Simulation summary

1. rhombohedral CdMnSeTe in R3m, +1% axial strain in the [0001] direction: PET-OMat-S+D3(BJ) (machine-learned potential) (remark: not the ground state) volume 29.3 A^3/atom
2. tetragonal HfZr3O8 in I-42m, biaxially strained by +1.5% in the (110) plane: DFT-PBEsol (remark: doubtful) harmonic mean of the directional hole effective masses 1.211 m_e
3. triclinic selenium monosulfide in P1, P1 ordering, 67% unlike pairs: PBEsol+D3 E_f -0.05 eV per atom
4. orthorhombic HfNbTiO6 in Imm2: DFT-PBE (remark: doubtful) magnetic moment per atom 0.11 μ_B/atom
5. tetragonal Cd5SeTe4 in I-4: DFT (LDA) volume 32.2 A^3/atom
6. tetragonal HgZn4S5 in I-4m2: DFT-PBEsol calculated Eg 1.01 eV
7. tetragonal Pb2HfZrO6 in P4mm: DFT (LDA) calculated Eg 2.10 eV
8. tetragonal Co8SiN in P-42m: PET-OMat-S (machine-learned potential) volume 11.8 A^3/atom
9. monoclinic SnGeTe2 in C2/m, biaxially strained by +1.5% in the (100) plane: PET-MAD-S 1.6 (machine-learned potential) volume 30.3 A^3/atom
10. Al2PSb in P3m1: DFT (LDA) calculated Eg 0.34 eV
11. tetragonal Sr2HfRuO6 in P4/mbm: DFT-PBE E_f -2.60 eV per atom
12. trigonal MgZn2S3 in P3m1: DFT (LDA) (remark: without LO-TO splitting) top zone-centre optical mode 391 cm-1
13. tetragonal GeSi7 in I-42m, biaxially strained by -1% in the (001) plane: Tersoff (force field) volume 20.1 A^3/atom
14. Ga2AlPAs2 in I-4m2, -3.6% biaxial strain in the (100) plane: PET-OMAD-S (machine-learned potential) E_strain 26.31 meV per atom, mean in-plane stress σ∥ (positive = tensile) -5.460 GPa
15. rhombohedral Sc2InAlN4 in R3m, biaxially strained by +0.5% in the (0001) plane: PET-MAD-S 1.6 (machine-learned potential) volume 10.9 A^3/atom
16. hexagonal PbBi5 in P-62m, pressure: 1.5 GPa: DFT-PBEsol volumetric strain -2.397 %
17. tetragonal ZrTi4N5 in I4/m, +2.4% strain along the [100] axis, no transverse cell relaxation: DFT-PBE mean density of states in a window of roughly ±0.2 eV centred on EF 0.456 states/eV per atom, E_strain 8.657 meV per atom, tension-positive uniaxial stress 11.10 GPa
18. rhombohedral InCrO3 in R3c, biaxially strained by -2% in the (10-10) plane: DFT-PBE magnetic moment per atom 0.60 μ_B/atom
19. hexagonal WMoSe4 in P-6m2, biaxially strained by -0.8% in the (0001) plane: PBE+D3(BJ) volume 19.6 A^3/atom
20. wurtzite gallium nitride, +2.4% axial strain in the [1-100] direction: DFT (r2SCAN) E_strain 6.039 meV per atom, tension-positive uniaxial stress 7.224 GPa
21. orthorhombic Ga2AlAs3 in Imm2: PBEsol+D3(BJ) volume 22.1 A^3/atom
22. Na2CO3 in P63/mmc: WC (remark: doubtful) harmonic mean of the directional hole effective masses 2.101 m_e
23. trigonal Co2NiSi6 in P-3m1, biaxially strained by -3.6% in the (0001) plane: DFT-PBEsol lattice constant a 3.637 Å, lattice constant c 9.554 Å, calculated density 5.235 g/cm³, mean nearest-neighbour (NN) spacing 2.265 Å, shortest Ni–neighbor distance in the first coordination shell 2.281 Å, longest Ni–neighbour distance in the first coordination sphere 2.374 Å
24. aluminum chloride, ultrathin sheet, +1% in-plane biaxial strain: DFT-PBEsol E_strain 1.132 meV per atom, average in-plane stress (tensile positive) 0.511 N/m
25. ScNbSi2 in Pmn21, +2.4% biaxial strain in the (010) plane, other dimensions held: PET-MAD-S 1.6 (machine-learned potential) E_strain 18.35 meV per atom, mean in-plane stress σ∥ (positive = tensile) 7.042 GPa
26. trigonal YbMg2Sb2 in P-3m1, +1.5% (0001) biaxial strain, out-of-plane dimension fixed: PET-OMat-S (machine-learned potential) (remark: doubtful: it relaxed to a cell whose proportions differ from the given one's by over 8%; without LO-TO splitting) top zone-centre optical mode 209 cm-1
27. W3Cr3Ga2 in Pmm2: DFT-PBEsol (remark: doubtful: it includes the strain energy of another functional's geometry) E_f 0.08 eV per atom
28. hexagonal Nb5N6 in P63/mcm, +2% (11-20) biaxial strain, out-of-plane dimension fixed: DFT (r2SCAN) mean nearest-neighbour (NN) spacing 2.165 Å, shortest Nb–neighbor distance in the first coordination shell 2.149 Å, longest Nb–neighbour distance in the first coordination sphere 2.230 Å
29. zinc-blende silicon carbide, biaxially strained by +3% in the (110) plane: PBE+D4 E_strain 30.93 meV per atom, mean in-plane stress σ∥ (positive = tensile) 15.31 GPa
30. AuGa8Sb in C222: DFT-PBEsol mean density of states in a window of roughly ±0.2 eV centred on EF 0.330 states/eV per atom
31. monoclinic Sn2PbSi in P21/m: DFT (LDA) volume 30.2 A^3/atom
32. monoclinic In6P5As in Cm: HSE06@PBE calculated direct band gap 1.195 eV